Simulation summary

* ordered Hf₀.₅Zr₀.₅NbSn (I4mm): DFT-PBEsol single-crystal elastic constant C33 245.3 GPa, single-crystal elastic constant C44 41.38 GPa, ν (Hill average) 0.359
* ordered HgS₀.₂₅Te₀.₇₅ (P4̄m2): DFT-PBEsol single-crystal elastic constant C33 54.50 GPa, single-crystal elastic constant C44 18.76 GPa, ν (Hill average) 0.363